Within r²SCAN+rVV10, a single Si adatom on Ag(110) is found to have a minimum adatom–Ag distance at the TS of the lowest-barrier hop of 2.42 Å, a transition-state height above the clean surface's topmost atom, for the lowest-barrier hop of 0.90 Å, a Bader charge at the transition state for the most favourable hop of 0.21 e and an abs(m_s) of the adatom from Hirshfeld partitioning, saddle point of the lowest-barrier hop of 0.00 μ_B.